DFT results

a calculation of effective masses (r2SCAN on HSE06's structure, without spin-orbit coupling) predicts that SnP2O7 (stannic pyrophosphate) (P2_1/c, #14) (remark: or more) has a hole mass in the heaviest direction of 50 mₑ.

r2SCAN+U predicts that KTl3Cu4O4 (C2) (remark: or more) has a hole mass in the heaviest direction of 50 mₑ.

r²SCAN gives MgZn4InAlO8 (R3m, #160) (remark: or more) a hole mass in the heaviest direction of 50 mₑ.

r2SCAN+rVV10 gives GeSi2As3 (Cmc2_1, #36) a hole mass in the heaviest direction of 0.73 mₑ, a holes' distance to the next band at their edge of 1.25 eV, a holes' least distance to the next band, among the states near their edge of 1.15 eV and a distance from the holes' edge to the other spin's of 0.00 eV.

r2SCAN+rVV10 predicts that Pb3Hf2O9F2 (C2/c) (remark: or more) has a hole mass in the heaviest direction of 50 mₑ.

r2SCAN+rVV10 gives CdZnInOF5 (P2_1/c, #14) (remark: or more) a hole mass in the heaviest direction of 50 mₑ.

r2SCAN+rVV10 predicts that Zn2InOF5 (P2_1, #4) (remark: or more) has a hole mass in the heaviest direction of 50 mₑ.

r2SCAN+rVV10 predicts that TmAgGeTe3 (P3m1, #156) has a hole mass in the heaviest direction of 0.49 mₑ, a holes' distance to the next band at their edge of 0.79 eV, a holes' least distance to the next band, among the states near their edge of 0.48 eV and a distance from the holes' edge to the other spin's of 0.00 eV.

r2SCAN+rVV10 gives Ba3Sn2O5S2 (I4/mmm, #139) (remark: or more) a hole mass in the heaviest direction of 50 mₑ.

a calculation of effective masses (r2SCAN on HSE06's structure, without spin-orbit coupling) gives NaBi4Mg2O4F9 (Cmc21) (remark: or more) a hole mass in the heaviest direction of 50 mₑ.

r2SCAN+rVV10 predicts that Pb12Bi2Se15 (I4/m, #87) has a hole mass in the heaviest direction of 0.30 mₑ, a holes' distance to the next band at their edge of 0.47 eV, a holes' least distance to the next band, among the states near their edge of 0.15 eV and a distance from the holes' edge to the other spin's of 0.00 eV.

r2SCAN+rVV10 gives monoclinic arsenic(III) selenide a hole mass in the heaviest direction of 5.71 mₑ, a holes' distance to the next band at their edge of 0.33 eV, a holes' least distance to the next band, among the states near their edge of 0.16 eV and a distance from the holes' edge to the other spin's of 0.00 eV.